gaseous SnS, name: tin monosulfide / ωB97X-D3(BJ) / R_Sn–S: 2.181 Å